α-cristobalite SiO₂(101) surface with a single-silanol density of 4.9 nm⁻², reaction O-InMe2* + H2O + H2O → O-InMe(OH)* + CH4 + H2O (co-reactant's ligand exchange; following O-H* + InMe3 → O-InMe2* + CH4; the grafted In is bonded to one O and one OH of the surface), in-plane supercell area 1.63 nm²; ωB97M-V//r²SCAN+rVV10 (remark: r2SCAN+rVV10 missed its lab check on barriers); barrier height referenced to the adsorbed state: 1.37 eV; saddle-point energy relative to the separated reactants: 0.11 eV; reverse barrier from the adsorbed products: 1.97 eV; overall kinetic barrier for reaction and desorption (largest cumulative climb between any state and a later one): 1.37 eV